Simulation summary

Ni3Ga (space group I4/mmm) / PET-OMat-S (machine-learned potential) / average volume per atom 11.4 A^3/atom
monoclinic Tl2LaAcTe3Se (space group Cm), ordered Cm structure with 50% unlike-atom pairs / PET-OMat-S (machine-learned potential) / average volume per atom 38.7 A^3/atom
Cu7Si2 (space group P-3m1), at 3 GPa / r²SCAN / average volume per atom 11.5 A^3/atom
monoclinic Sr2Ba2Mg2P2BiSb (space group Cm) / GGA-PBEsol / average volume per atom 31.8 A^3/atom